A top Sc atom (originally bonded to 5 F) carrying 1 CH3COO (the surface has 1 F fewer) on ScF3(100) at its fivefold site (lateral cell area of 1.62 nm²) was studied in r2SCAN+rVV10 (remark: includes a rearrangement of the surface), where its Bader charge on Sc equals 2.27 e, its summed ligand Bader charge equals -0.67 e, its outward relaxation of the Sc atom equals 0.06 Å, its d_min(Sc–surface) equals 2.01 Å and its number of bonds still linking the Sc atom to the surface equals 5.